Compound  Symmetry  Method  Remark  top zone-centre optical mode [cm-1]
In3VO6  R-3  r²SCAN+U  without LO-TO splitting  663
Ca$_4$MgAl$_2$Si$_3$O$_{14}$  P1  DFT (r2SCAN)  without LO-TO splitting  1026